Calculations on Ag2In [Cmcm] with r2SCAN yield a volume per atom of 18.9 Å³ per atom.
With vdW-DF3-opt1, we obtain for Y6BiO12 [R-3] (-4.5% biaxial strain in the (11-20) plane) a volume per atom of 13.2 Å³ per atom.
Calculations on stannite-type Cu$_{2}$HgGeTe$_{4}$ with HISS yield a volume per atom of 28.4 Å³ per atom.
With PET-OMAD-S (machine-learned potential), we obtain for CaIr$_{2}$Ge$_{2}$ [Fmmm] a volume per atom of 17.6 Å³ per atom.
With optB88-vdW, we obtain for Rb$_{3}$KBr$_{4}$F$_{4}$ [Amm2] a volume per atom of 25.8 Å³ per atom.
Calculations on Al$_{2}$BiSbTe$_{4}$ [P2/m] with HSEsol yield a volume per atom of 26.9 Å³ per atom.
With r2SCAN, we obtain for orthorhombic Ti$_{3}$Sn a volume per atom of 17.8 Å³ per atom.
Calculations on Ga$_{3}$AlP$_{3}$As [R3m] with r2SCAN yield a volume per atom of 20.9 Å³ per atom.